DFT results

Formula & Space group & System & Method & Remark & Surface energy [J/m²] \\
\hline
HfPd2Au & P4/mmm & (110) slab, 7.3 Å thick & HSE06 hybrid DFT & doubtful: it includes the strain energy of another functional's geometry & 1.39 \\